Computed values

At the PBEsol level, Hg2PbSe4Zn (space group R3m) shows an atomic volume of 29.1 A^3/atom.
At the LDA level, CsCl-type CoSi (space group Pm-3m) (spins ferromagnetic) shows a net magnetic moment μ of 0.26 Bohr magnetons per atom.
At the MACE-MPA-0 (machine-learned potential) level, CoZn5Zr (space group P4/mmm) shows a Hill shear modulus of 44.99 GPa, an E_Hill of 116.7 GPa, an elastic stiffness constant C11 of 154.7 GPa, an elastic stiffness constant C12 of 49.25 GPa, an elastic stiffness constant C13 of 82.26 GPa and an elastic stiffness constant C33 of 127.5 GPa.
In the lab, AgGaTe2 (I-42d) shows a formation enthalpy of -140.2 kJ/mol. At the AM05 level, chalcopyrite AgGaTe2 shows a ΔE_f of -0.25 eV/atom.